First-principles data

Ba2UTiO6 (Fm-3m) by DFT (r2SCAN) → enthalpy of formation -3.4 eV/atom
AgCdF4 (I4/mcm) by DFT (r2SCAN) → enthalpy of formation -1.9 eV/atom
monoclinic NaLiSi₂ (C2/c, monoclinic) by DFT (LDA) → enthalpy of formation 0.0 eV/atom
tetragonal AgNiFeF₆ (P4/nmm, tetragonal) by r2SCAN+U → enthalpy of formation -2.2 eV/atom
delafossite CuTaN₂ (R3̄m, rhombohedral), no spin by DFT (r2SCAN) → enthalpy of formation -0.7 eV/atom
monoclinic MnP₂O₇ (C2, monoclinic) by r2SCAN+U → enthalpy of formation -2.2 eV/atom
monoclinic Na₂CuSiO₄ (Pc, monoclinic) by DFT (r2SCAN) → enthalpy of formation -2.0 eV/atom
monoclinic InTeBr (P2₁/c, monoclinic) by DFT (PBE) → enthalpy of formation -0.6 eV/atom
monoclinic AuSbTe (C2/c, monoclinic) by DFT (r2SCAN) → enthalpy of formation -0.1 eV/atom
tetragonal Tl₂HgF₆ (P4mm, tetragonal) by DFT (r2SCAN) → enthalpy of formation -1.8 eV/atom
Y2Pt2Cu15 (C2/m) by DFT (r2SCAN) → enthalpy of formation -0.3 eV/atom
monoclinic Na₂LuBiS₄ (P2/m, monoclinic) by r2SCAN+rVV10 → enthalpy of formation -1.5 eV/atom